hexagonal NaBC (P-6m2); r2SCAN; density ρ 2.68 g/cm^3; energy relative to competing phases 26 meV atom⁻¹; cohesive energy Ec 5.07 eV atom⁻¹
orthorhombic V9W3Fe4Sb2 (Imm2); r2SCAN; density ρ 9.07 g/cm^3; energy relative to competing phases 127 meV atom⁻¹; cohesive energy Ec 5.04 eV atom⁻¹; density of states at the Fermi level 0.52 per eV per atom
hexagonal gallium(III) sulfide; r2SCAN; density ρ 3.56 g/cm^3; energy relative to competing phases -32 meV atom⁻¹; cohesive energy Ec 3.70 eV atom⁻¹; vs measured: Ga2S3 (Cc): cohesive energy = 3.92 eV per atom (heats of formation); Ga2S3 (monoclinic, Cc): density = 3.7 g/cm³ (298 K)
orthorhombic Ba2PdAu2 (Cmcm); r2SCAN; density ρ 8.66 g/cm^3; energy relative to competing phases 14 meV atom⁻¹; cohesive energy Ec 3.75 eV atom⁻¹; density of states at the Fermi level 0.32 per eV per atom
rhombohedral Sr4HfO6 (R-3c); r2SCAN; density ρ 6.02 g/cm^3; energy relative to competing phases 66 meV atom⁻¹; cohesive energy Ec 6.00 eV atom⁻¹
monoclinic MnV2F12 (P21); r2SCAN+U+rVV10; density ρ 3.46 g/cm^3; energy relative to competing phases -1 meV atom⁻¹
tetragonal W2AlGeSi2 (P4mm); r2SCAN; density ρ 10.21 g/cm^3; energy relative to competing phases 26 meV atom⁻¹; cohesive energy Ec 5.64 eV atom⁻¹; density of states at the Fermi level 0.33 per eV per atom
trigonal Ac2O2S (P-3m1); r2SCAN+rVV10; density ρ 7.86 g/cm^3; energy relative to competing phases -112 meV atom⁻¹; cohesive energy Ec 6.74 eV atom⁻¹